First-principles data

Calculations on an O atom (neighbours Ga at 1.99 Å (which has 5 O), In at 2.06 Å (4 O), In at 2.07 Å (5 O); 3.16 Å from the defect) at an O vacancy (charge 0; the missing O was bonded to 2 In, 1 Ga and 1 Zn; nearest metals Zn at 1.8 Å, In at 1.9 Å, In at 2.7 Å, Ga at 3.3 Å and Ga at 3.5 Å) in a-InGaZnO$_{4}$ (cooling rate 270 K/ps) (1 eV broadening, energy scale calibrated to ZnO's measured peak) with LAK with a full core hole on r2SCAN geometries (remark: not checked against measurements; a learned potential made the glass; includes a lasting rearrangement of the glass) yield a maximum cross-section σ$_{max}$ of the 1st of 3 O K-edge absorption peaks of 0.95 Mb, an O K-edge XAS intensity at the top of peak 2 of 3 (as a cross section) of 0.71 Mb and an O K-edge absorption cross section at the 3rd of 3 peaks of 0.58 Mb.

Calculations on the surface step CH$_{3}$CNC(CH)CH$_{2}$* → CH$_{2}$C(CH)N* + CH$_{3}$C* on aluminum/copper-terminated θ-CuAl$_{2}$(101) with harmonic transition-state theory on RPBE//rev-vdW-DF2 (remark: the surface itself rearranges) yield a log10 k$_{f}$(200 °C) in s⁻¹ of 0.4, a log10 k$_{f}$(300 °C) in s⁻¹ of 2.5 and a log10 k$_{f}$(400 °C) in s⁻¹ of 4.0.

Calculations on a surface Hf atom (bonded to 6 O, and to O of the adsorbate; 1.1 Å below the adsorbate-free surface's top heavy atom; one of 2 alike) beside intact adsorbed CO2 on hydroxylated monoclinic HfO2(001), with 7.6 bridging OH per nm² (coverage 0.95 per nm²) with r2SCAN+rVV10 (remark: a bond of the surface opens) yield a shortest Hf–O bond length of 2.04 Å, a longest Hf–O bond of 2.24 Å and a d(Hf–O_ads) of 2.18 Å.

With rev-vdW-DF2, we obtain for HCOOH(ad) → HCOO(ad) + H(ad) on Cp/Rh(111) (Cp precoverage 1.3 × 10¹⁴ cm⁻²) (1.57 nm² cell) (remark: this method missed its lab check on clean surfaces' barriers; any barrier to entering the layer is left out) an E$_{TS}$ − E(gas-phase reactant) of -0.45 eV.

Calculations on the etch step (*Ge)2(*SiH)Ge• + IF5(g) → (*Ge)2(*SiH)GeF + IF4(g) (the dangling bond taking F from IF5) on hydrogen-passivated Si$_{0.5}$Ge$_{0.5}$(100)-2×1 surface with a single H bonded to every dimer atom (1.22 nm² cell) with r2SCAN+rVV10 (remark: its k-points omit Γ, so the gap may be too wide; one random arrangement of the alloy) yield a vacuum-referenced highest occupied eigenvalue of the slab prior to the step of -4.99 eV and a slab conduction band minimum (CBM) including surface states, relative to vacuum, before reaction of -4.10 eV.

Calculations on Si-site-doped SiGe (F-43m) with 7.3×10²⁰ O atoms per cm³ (3.12% of that sublattice) (ordered alloy, periodic array of neutral dopants, at the undoped r2SCAN lattice, site symmetry 3m, no spin-orbit coupling) with LAK on r2SCAN geometries (remark: not checked against measurements; another form is close in energy, and other methods may prefer it; other states lie between the host-like edges) yield an energy separation of filled and empty bands in the doped crystal at the calculated k-points of 0.311 eV.

Calculations on a NaCl-type MgO–ZnO superlattice with (111) orientation (1 and 1 cation planes in turn, stress-free, space group R-3m, pseudocubic axes a ≤ b ≤ c) with PBEsol (remark: the same calculation in r2SCAN+rVV10 missed its lab check) yield a soft-mode wavenumber along a of 163 cm^-1, a frequency of the soft mode polarized along b of 163 cm^-1, a c-axis soft-mode frequency of 163 cm^-1, a fractional soft-mode contribution to ε$_{ion}$ along a of 0.30, a b-axis soft-mode contribution normalized to the b-axis ionic dielectric constant of 0.30 and a soft-mode dielectric strength normalised to the sum over all polar phonons (E ∥ c) of 0.30.

Calculations on an F atom (bonded to C; one of 6 alike) of intact adsorbed hexafluoroacetylacetone (enol) on hydroxylated hexagonal La$_{2}$O$_{3}$(0001) surface at a coverage of 10.0 OH nm⁻² (coverage 0.83 per nm²) with r2SCAN ΔSCF on r2SCAN+rVV10 geometries (remark: not checked against measurements; one of several forms of this termination; the surface is metastable, as it has a lower form; a bond of the surface opens) yield an initial-state part of the F 1s shift (relative to F bonded to C in gaseous Hhfac, a mean over 6 such atoms) of -1.57 eV.

With PBEsol on HSE06 geometries, we obtain for Hg on Si's site in β-Si3N4 (P63/m) (charge +1, spin 3/2, about C1 symmetry, nucleus: N with 2 Si at 1.71 to 1.73 Å and 1 Hg at 2.06 Å, 3.45 Å from the atom with the most spin) (remark: the ground state is unsure) an a$_{iso}$(¹⁴N) of 3.09 MHz, an axial part b of the ¹⁴N hyperfine interaction (A∥ = a$_{iso}$ + 2b) of 4.48 MHz, a ¹⁴N nuclear quadrupole coupling constant of 1.07 MHz and a Voronoi spin population of the atom of 0.384 electrons.

Calculations on interstitial nitrogen (N$_{i}$) diffusion in zinc-blende gallium monoarsenide (F$\bar{4}$3m) (path: the lowest for long-range travel, charge -1) with r2SCAN (remark: this method missed its lab check) yield a lowest eigenvalue of the saddle-point elastic dipole tensor relative to the orientation-averaged ground state (positive for lattice expansion) of -3.8 eV, an intermediate principal value of the saddle-point elastic dipole tensor relative to the orientation-averaged ground state (positive = expansive) of 3.2 eV and a maximum eigenvalue of the elastic dipole difference P$_{saddle}$ − ⟨P$_{gs}$⟩, with ⟨ ⟩ the average over orientations (positive = expansive) of 4.8 eV.

Calculations on a substitutional scandium impurity at the tin site in rutile tin(IV) oxide (P4$_{2}$/mnm) (charge 0, spin 1/2, about Cs symmetry, nucleus: Sc with 6 O at 2.02 to 2.26 Å, part of the defect, 2.26 Å from the atom with the most spin) with PBEsol on HSE06 geometries (remark: not checked against measurements) yield a C$_{Q}$(⁴⁵Sc) of -17.9 MHz.

Calculations on the reaction MoCl5 → MoCl4* + Cl* (dissociative adsorption) on pristine Ir(111) surface (1.02 nm² cell) with RPBE//r2SCAN+rVV10 (remark: r2SCAN+rVV10 missed its lab check on barriers) yield a surface reaction barrier from the adsorbed reactant, E$_{act}$ of 0.15 eV, a relative energy of the transition state (zero = separated reactants) of -1.11 eV and an energy barrier of the reverse step of 0.26 eV.

Calculations on Mg on Si's site next to P on Si's site in 4H-SiC (P63mc) (4H polytype, charge +1, spin 1, on the quasi-cubic site of Si and the quasi-cubic site of Si, about C1 symmetry, nucleus: Si with 4 C at 1.85 to 1.89 Å, 3.77 Å from the atom with the most spin) with HSE06 yield a Voronoi spin population of the atom of 0.000 electrons, a site-projected net spin of s character (PAW sphere) of -0.003 electrons, a l = 1 component of the spin population in the atom's PAW sphere of -0.007 electrons and a d-orbital spin population in the atom's PAW sphere of 0.009 electrons.

With HSE06 on r2SCAN+rVV10 geometries, we obtain for zinc blende BeO with Mg on 4.17% of the cation sites (stress-free, one quasi-random Be46Mg2O48 cell) (remark: this method missed its lab check) a calculated bandgap (counting any defect levels) of 8.6 eV.

With ωB97X-D3(BJ), we obtain for the protonolysis reaction TaF$_{5}$(g) + HBr(g) → TaBrF$_{4}$(g) + HF(g) a singlet TS entropy relative to isolated reactants (T = 298 K, p = 1 bar) of -140.9 J/(mol K) and a ZPE contribution to ΔH‡ relative to the separated reactants on the singlet surface of 0.2 kJ mol⁻¹.

With binary-encounter-Bethe (BEB) theory on G0W0 levels//ωB97X-D3(BJ), we obtain for gaseous SnMe3(NH2) (name: amidotrimethyltin) (remark: this method missed its lab check) a maximum total electron ionization cross section σ$_{max}$ of 16.9 Å².

With r2SCAN, we obtain for B on Ge's site next to S on Ge's site in diamond-cubic Ge (Fd-3m) (at the measured lattice, charge +1, C3v symmetry, local vibrational mode: the 2nd highest of 2) a proportion of the vibrational mode's kinetic energy localised on the boron of the defect of 0.80, a squared amplitude of the normalized mass-weighted eigenvector on a Ge atom 2.09 Å from the defect B, largest of 3 such values of 0.04, a kinetic energy fraction of the mode localized on the 2nd largest contributor of the 3 Ge neighbors at 2.09 Å from the defect B of 0.03, a 3rd largest fractional contribution to the mode kinetic energy among the 3 Ge neighbors 2.09 Å away from the B of the defect of 0.03, a proportion of the vibrational mode's kinetic energy localised on the sulfur of the defect of 0.02 and a displacement angle θ relative to ⟨111⟩ (defect B) of 0 deg.

Calculations on fluorine in an interstitial position in moly disilicide (I4/mmm) (under 1 bar of F2, if no compound forms) with r2SCAN+rVV10 on rescaled r2SCAN geometries (remark: not checked against measurements) yield a log10 of the fluorine solubility (atoms per host atom) at 100 °C of -36.1, a log10 of the fluorine solubility (atoms per host atom) at 400 °C of -21.8 and a log10 of the fluorine solubility (atoms per host atom) at 800 °C of -15.1.

Calculations on the reaction Si2H6 → SiH3* + SiH3* (dissociative adsorption) on pristine Al(111) surface (1.10 nm² cell) with r2SCAN+rVV10 yield a zero-point vibrational energy (ZPVE) correction to the barrier height, measured from the adsorbed state of -0.06 eV, a difference in zero-point energy between the transition state and the separated reactants of -0.05 eV and a ZPE shift of the initial-state adsorption energy (before reaction) of 0.01 eV.

With HSE06, we obtain for a substitutional bismuth impurity at the indium site in bixbyite diindium trioxide (Ia$\bar{3}$) (charge +1, spin 1/2, on the In site with 6 O at a mean 2.19 Å, about C2 symmetry, nucleus: O with 3 In at 2.16 to 2.25 Å and 1 Bi at 2.25 Å, 2.25 Å from the atom with the most spin, mean of 2 alike) a l = 1 component of the spin population in the atom's PAW sphere of 0.099 electrons.

Calculations on partially F-substituted Si(100)-(2×1):Br (one Br per dimer atom, 5.1 Br nm⁻² exchanged for F) (1.18 nm² cell) with r2SCAN+rVV10 (remark: from a provisional projection) yield an arithmetic mean of the F-Si ICOHP over added F atoms bonded to 1 Si of -8.15 eV and an avg. F-Si bond order from ICOBI, added F on 1 Si of 0.67.

With r2SCAN-D4/SMD//B3LYP-D4, we obtain for Si-O bond breaking by the H$_{3}$PO$_{4}$/H$_{3}$O⁺ pair in the water-solvated Si(CH$_{3}$)$_{3}$-OSiH$_{3}$ cluster model of a low-dielectric-constant organosilicate (3 further explicit waters, etchant at 1 mol/L, its parts already together, direct path with no adduct) (remark: this method missed its lab check; the change with temperature is unreliable) a lg(k/s⁻¹) per bond from Eyring theory at 80 °C and c(preassociated etchant) = 1 mol/L of -3.7 and a lg(k/s⁻¹) per bond from Eyring theory at 160 °C and c(preassociated etchant) = 1 mol/L of -2.4.

Calculations on Ge on Ga's site next to N on O's site in beta-Ga2O3 (C2/m) (charge +1, spin 1/2, on the Ga site with 4 O at a mean 1.84 Å and the O site with 3 Ga at a mean 1.87 Å, about C1 symmetry, nucleus: Ga with 4 O at 1.83 to 1.86 Å, 3.42 Å from the atom with the most spin) with DD-PBE0 on HSE06 geometries yield a Voronoi spin population of the atom of -0.001 electrons.

With r2SCAN, we obtain for an O atom (bonded to 3 In and 1 Zn; 2.86 Å from the defect) at an O vacancy holding one H (charge +1; as H on metal; the missing O was bonded to 2 In, 1 Ga and 1 Zn; nearest metals In at 2.0 Å, In at 2.1 Å, Ga at 2.7 Å, Zn at 2.9 Å and Zn at 3.0 Å) in amorphous In-Ga-Zn oxide (In:Ga:Zn = 3:2:1) (remark: not checked against measurements; a learned potential made the glass; without the cell's charged background, about 0.2 eV higher per unit of positive charge; with the core hole its sign may differ) an initial-state O 1s binding energy relative to the average for oxygen in the defect-free film of -0.18 eV and an initial-state O 1s core-level binding energy shift relative to the same atom in the defect-free structure of -0.28 eV.

With rev-vdW-DF2, we obtain for CH$_{3}$CH$_{2}$OH/Ru(0001) precovered with p-cymene at a density of 0.6 nm⁻² (1.59 nm² cell, cymene: p-cymene) (remark: this method missed its lab check on clean surfaces) an E$_{ad}$ (negative = bound) of -0.74 eV.

Calculations on aqueous Si–N bond cleavage in Si(NH$_{2}$)(OH)$_{2}$-NHSiH$_{3}$ (Si3N4 cluster model) by H2O with the assistance of NH$_{3}$ (3 further explicit waters, etchant at 1 mol/L, associative path) with ωB97M-V/SMD//B3LYP-D4 (remark: this method missed its lab check) yield an E$_{el}$(INT3, adduct) − E$_{el}$(separated reactants) of -42.0 kJ mol⁻¹, a ΔE$_{el}$(TS4, H transfer) vs. separated reactants of -32.7 kJ mol⁻¹, a relative electronic energy of intermediate 4 (adduct, separated reactants = 0) of -55.9 kJ mol⁻¹, an electronic energy of the 5th TS (Si-N bond breaks) minus the sum of the electronic energies of the isolated reactants of -52.8 kJ mol⁻¹ and a product complex (PC) electronic energy relative to infinitely separated reactants of -70.2 kJ mol⁻¹.

With ωB97X-D3(BJ), we obtain for the transition structure for the gas-phase insertion reaction between SiH(CH$_{3}$)$_{3}$ and GeH$_{2}$ to give CH$_{3}$GeH$_{2}$SiH(CH$_{3}$)CH$_{3}$ (singlet path) a length of the breaking Si–C bond of 2.24 Å, a MBO(Si–C) for the breaking bond of 0.53, a Si-Ge distance (forming bond) of 2.43 Å, a MBO of the forming Si–Ge bond of 0.74, a Ge-C distance (forming bond) of 2.26 Å and a MBO of the forming Ge–C bond of 0.60.

With r2SCAN+rVV10, we obtain for the reaction Al-N + CH3OH → Al-OCH3 + H-N of one molecule with one Al-N bond in amorphous AlN (at one 1.89 Å bond picked as typical, with the attacked Al bonded to 4 N, and the leaving N to 4 Al at angles of 100°, 121° and 122° to the bond, before the molecule comes) (remark: a learned potential made the glass) a Bader charge on the attacked Al atom of 2.42 e and a QTAIM charge of the leaving N atom of -2.39 e.

Calculations on Si–Ge bond cleavage in SiH$_{2}$(GeH$_{3}$)-GeH$_{3}$ (a cluster model of SiGe) by HF$_{2}$⁻ in aqueous solution (4 further explicit waters, etchant at 1 mol/L, associative path) with LC-ωPBE-D3(BJ)/SMD//B3LYP-D4 (remark: this method missed its lab check; the change with temperature is unreliable; ωB97M-V's barriers for Ge and SiGe are far above those from measured etch rates) yield a log10 of the Eyring rate constant per bond (s⁻¹) at 80 °C and 1 M etchant of -4.0.

With r2SCAN, we obtain for cobalt monoaluminide (Pm$\bar{3}$m) (in compression along [111], other stresses relaxed) (remark: past the first instability in r2SCAN) an ε$_{trans}$ (⊥ load, ⊥ [1$\bar{1}$0]) at ε$_{axial}$ = −30% of 7.2 %.

Calculations on an In atom (with a share of the trapped electrons; neighbours O at 2.10, 2.20, 2.33 and 2.42 Å; nearest metal In at 2.78 Å; 1.88 Å from the defect) at an O vacancy (charge 0; the missing O was bonded to 3 In and 1 Ga; nearest metals In at 1.9 Å, In at 2.1 Å, In at 2.3 Å, Ga at 2.9 Å and Zn at 3.3 Å) in amorphous multicomponent oxide with In, Ga and Zn cations in a mole ratio of 3:1:2 with LAK ΔSCF on r2SCAN geometries (remark: not checked against measurements; a learned potential made the glass) yield an In 3d binding energy relative to the average for indium in the defect-free film of -0.27 eV.

Calculations on a substitutional bismuth impurity at the boron site in cubic boron monoarsenide (net spin 1 μB at charge +1 and 0 μB at charge 0) with HISS (remark: such values missed their lab check) yield a vertical PL energy, conduction band electron captured by the defect at q = +1 of 0.65 eV, a vertical optical transition energy for electron ionization at q = 0 of 1.05 eV, a vertical emission energy for radiative capture of a hole by the defect in charge state 0 of 1.10 eV and a vertical photoionisation energy for hole release from charge state +1 of 1.50 eV.